r²SCAN+rVV10 shifted to the HSE06 gap run on Ag2BaGeSeS3 (space group Cm, #8) finished: long-wavelength limit of the optical refractive index n_∞ = 2.48, high-frequency dielectric constant ε_∞ = 6.17, optical constant n at 589 nm = 2.66, long-wavelength birefringence = 0.208, birefringence at 589 nm = 0.263, photon energy hν at the 1 per micron onset of direct absorption = 2.69 eV
r²SCAN shifted to the HSE06 gap run on PuCdBa2O6 (space group P2_1/c, #14) finished: long-wavelength limit of the optical refractive index n_∞ = 2.10, high-frequency dielectric constant ε_∞ = 4.42, optical constant n at 589 nm = 2.17, long-wavelength birefringence = 0.025, birefringence at 589 nm = 0.034, photon energy hν at the 1 per micron onset of direct absorption = 2.83 eV
r²SCAN+U+rVV10 shifted to the HSE06 gap run on FeRu2(CO)6Cl6·8H2O (space group P-1, #2) finished: long-wavelength limit of the optical refractive index n_∞ = 1.77, high-frequency dielectric constant ε_∞ = 3.13, optical constant n at 589 nm = 1.81, long-wavelength birefringence = 0.058, birefringence at 589 nm = 0.070, ν_d = 25
r²SCAN+rVV10 shifted to the HSE06 gap run on C16H36I8N4O4Pb3 (space group P-1, #2) finished: long-wavelength limit of the optical refractive index n_∞ = 1.95, high-frequency dielectric constant ε_∞ = 3.81, optical constant n at 589 nm = 2.04, long-wavelength birefringence = 0.137, birefringence at 589 nm = 0.168, ν_d = 15
r²SCAN shifted to the HSE06 gap run on Mn2MgS4 (space group P2/m, #10) finished: long-wavelength limit of the optical refractive index n_∞ = 3.20, high-frequency dielectric constant ε_∞ = 10.2, optical constant n at 589 nm = 3.50, long-wavelength birefringence = 0.484, birefringence at 589 nm = 0.957, photon energy hν at the 1 per micron onset of direct absorption = 1.48 eV
r²SCAN shifted to the HSE06 gap run on calcium stannate (CaSnO3) (space group C2/c, #15) finished: long-wavelength limit of the optical refractive index n_∞ = 1.91, high-frequency dielectric constant ε_∞ = 3.66, optical constant n at 589 nm = 1.95, long-wavelength birefringence = 0.026, birefringence at 589 nm = 0.027, ν_d = 35
r²SCAN shifted to the HSE06 gap run on PuRbF6 (space group R-3, #148) finished: long-wavelength limit of the optical refractive index n_∞ = 1.56, high-frequency dielectric constant ε_∞ = 2.44, optical constant n at 589 nm = 1.58, long-wavelength birefringence = 0.030, birefringence at 589 nm = 0.032, ν_d = 50
r²SCAN+rVV10 shifted to the HSE06 gap run on titanium tetrafluoride (TiF4) (space group P-1, #2) finished: long-wavelength limit of the optical refractive index n_∞ = 1.61, high-frequency dielectric constant ε_∞ = 2.59, optical constant n at 589 nm = 1.63, long-wavelength birefringence = 0.079, birefringence at 589 nm = 0.083, ν_d = 48
r²SCAN+rVV10 shifted to the HSE06 gap run on CuLiKBr3 (space group C2/m, #12) finished: long-wavelength limit of the optical refractive index n_∞ = 1.73, high-frequency dielectric constant ε_∞ = 3.00, optical constant n at 589 nm = 1.77, long-wavelength birefringence = 0.038, birefringence at 589 nm = 0.040, ν_d = 29
r²SCAN+rVV10 shifted to the HSE06 gap run on SrCa4Se5 (space group C2/m) finished: long-wavelength limit of the optical refractive index n_∞ = 2.23, high-frequency dielectric constant ε_∞ = 4.98, optical constant n at 589 nm = 2.34, long-wavelength birefringence = 0.000, birefringence at 589 nm = 0.001, ν_d = 16
r²SCAN+rVV10 shifted to the HSE06 gap run on C8H6AgN3 (space group P2_1/c, #14) finished: long-wavelength limit of the optical refractive index n_∞ = 1.99, high-frequency dielectric constant ε_∞ = 3.95, optical constant n at 589 nm = 2.11, long-wavelength birefringence = 0.061, birefringence at 589 nm = 0.105, ν_d = 9.4
r²SCAN shifted to the HSE06 gap run on SrCa2N2 (space group P-3m1) finished: long-wavelength limit of the optical refractive index n_∞ = 2.26, high-frequency dielectric constant ε_∞ = 5.13, optical constant n at 589 nm = 2.41, long-wavelength birefringence = 0.054, birefringence at 589 nm = 0.069, ν_d = 10
r²SCAN shifted to the HSE06 gap with spin–orbit coupling run on BiCaLiF6 (space group P-31c, #163) finished: long-wavelength limit of the optical refractive index n_∞ = 1.60, high-frequency dielectric constant ε_∞ = 2.57, optical constant n at 589 nm = 1.63, long-wavelength birefringence = 0.005, birefringence at 589 nm = 0.005, ν_d = 38
r²SCAN shifted to the HSE06 gap run on FrK2HoP2O8 (space group P-3m1, #164) finished: long-wavelength limit of the optical refractive index n_∞ = 1.65, high-frequency dielectric constant ε_∞ = 2.71, optical constant n at 589 nm = 1.66, long-wavelength birefringence = 0.002, birefringence at 589 nm = 0.003, ν_d = 67
r²SCAN+U+rVV10 shifted to the HSE06 gap run on CoSeO3·H2O (space group P2_1/c, #14) finished: long-wavelength limit of the optical refractive index n_∞ = 1.82, high-frequency dielectric constant ε_∞ = 3.30, optical constant n at 589 nm = 1.85, long-wavelength birefringence = 0.150, birefringence at 589 nm = 0.160, ν_d = 37
r²SCAN+rVV10 shifted to the HSE06 gap run on Cu2MgGeTe4 (space group I-42m) finished: long-wavelength limit of the optical refractive index n_∞ = 3.28, high-frequency dielectric constant ε_∞ = 10.8, optical constant n at 589 nm = 2.87, long-wavelength birefringence = 0.219, birefringence at 589 nm = 0.049, photon energy hν at the 1 per micron onset of direct absorption = 0.98 eV
r²SCAN shifted to the HSE06 gap run on SrMgS2O8 (space group R-3, #148) finished: long-wavelength limit of the optical refractive index n_∞ = 1.64, high-frequency dielectric constant ε_∞ = 2.70, optical constant n at 589 nm = 1.65, long-wavelength birefringence = 0.018, birefringence at 589 nm = 0.019, ν_d = 86
r²SCAN+rVV10 shifted to the HSE06 gap run on C30H24MnN4O8 (space group P-1, #2) finished: long-wavelength limit of the optical refractive index n_∞ = 1.78, high-frequency dielectric constant ε_∞ = 3.18, optical constant n at 589 nm = 1.84, long-wavelength birefringence = 0.452, birefringence at 589 nm = 0.512, photon energy hν at the 1 per micron onset of direct absorption = 2.59 eV
r²SCAN+rVV10 shifted to the HSE06 gap run on In2GdNaBr6 (space group C2, #5) finished: long-wavelength limit of the optical refractive index n_∞ = 1.91, high-frequency dielectric constant ε_∞ = 3.64, optical constant n at 589 nm = 1.97, long-wavelength birefringence = 0.044, birefringence at 589 nm = 0.055, ν_d = 20
r²SCAN shifted to the HSE06 gap with spin–orbit coupling run on CdCe2N2Te2 (space group P4_2/nmc, #137) finished: long-wavelength limit of the optical refractive index n_∞ = 3.35, high-frequency dielectric constant ε_∞ = 11.2, optical constant n at 589 nm = 3.79, long-wavelength birefringence = 0.151, birefringence at 589 nm = 0.073, photon energy hν at the 1 per micron onset of direct absorption = 1.12 eV
r²SCAN shifted to the HSE06 gap with spin–orbit coupling run on HgCaNa2Sb2 (space group Pmc2_1, #26) finished: long-wavelength limit of the optical refractive index n_∞ = 3.73, high-frequency dielectric constant ε_∞ = 13.9, optical constant n at 589 nm = 4.07, long-wavelength birefringence = 0.446, birefringence at 589 nm = 0.374, photon energy hν at the 1 per micron onset of direct absorption = 0.36 eV
r²SCAN shifted to the HSE06 gap run on RuMnLiO6 (space group C2, #5) finished: long-wavelength limit of the optical refractive index n_∞ = 2.91, high-frequency dielectric constant ε_∞ = 8.47, optical constant n at 589 nm = 3.60, long-wavelength birefringence = 0.705, birefringence at 589 nm = 1.401, photon energy hν at the 1 per micron onset of direct absorption = 1.61 eV
r²SCAN+rVV10 shifted to the HSE06 gap run on CoNiP2S6 (space group C2, #5) finished: long-wavelength limit of the optical refractive index n_∞ = 2.55, high-frequency dielectric constant ε_∞ = 6.50, optical constant n at 589 nm = 2.70, long-wavelength birefringence = 0.418, birefringence at 589 nm = 0.509, ν_d = 12
r²SCAN+rVV10 shifted to the HSE06 gap run on C15H12O2S (space group P-1, #2) finished: long-wavelength limit of the optical refractive index n_∞ = 1.88, high-frequency dielectric constant ε_∞ = 3.52, optical constant n at 589 nm = 1.96, long-wavelength birefringence = 0.487, birefringence at 589 nm = 0.605, ν_d = 13